According to DFT-PBEsol, the (110) surface of Cs2KNiF6 (Fm-3m) (9.4 Å film) (remark: doubtful: the cell isn't fully relaxed) has an electron affinity of 5.0 eV. According to TASK, AgOSeY (R-3m, #166) has a hole mass (harmonic mean over directions) of 1.051 m_e. According to DFT (LDA), the (0001) surface of Ca4Ag2Ga (R-3m) (8.3 Å film) has a work function of 1.8 eV. At the DFT-r2SCAN level, the Sb_{Zn} defect (site 2 of 2) in zinc silicate (R-3, #148) (1 in 12) shows a net spin moment of the cell of 1 μB. According to DFT-HSE06, the In_{Zn} defect (site 4 of 4) in Cd4Se7TeZn4 (Pm, #6) (1 in 8) has a theoretical gap between filled and empty levels of 0.000 eV. At the r2SCAN+D3(BJ)-ATM+SOC level, AuCa2Ga (Amm2, #38) (remark: doubtful: it includes the strain energy of another functional's geometry) shows a formation energy of -0.7 eV per atom. At the PET-MAD-S 1.6 (machine-learned potential) level, a neutral In vacancy (3-fold site) in IrIn3 (Cmcm) (24-atom cell, In-rich) shows a formation energy of 1.5 eV. According to EAM (force field), the CoCu2Pt (100) surface (I-4m2, #119) (3.7 Å film) has a surface energy of 2.3 J/m².